DFT results

crystal & case & method & remark & segregation energy relative to a substitutional site in bulk Mo (negative = favorable segregation) [eV] \\
\hline
Ge at the Σ7 (321)/[-111] symmetric tilt GB in bcc Mo & most stable interstitial site, one solute atom per 0.93 nm² & r²SCAN & this method missed its lab check & 0.15 \\
Co segregated to the coincidence interface between Mo(110) and Si-terminated 3C-SiC(111) & substituting on the most open Mo site, one solute atom per 0.84 nm², matched at 6:5 surface cells, rotated by 19.5°, SiC strained by 2.3% and 0.2% & r²SCAN & not checked against measurements; an idealized interface, with no sites tried inside the SiC & -0.11 \\